r²SCAN+rVV10 gives Tl2Ag2GeTe4 (space group Fmm2) a formation energy of -0.2 eV/atom.

GGA-PBEsol predicts that C15 HfNi2 (space group Fd-3m) has a formation energy of -0.5 eV/atom.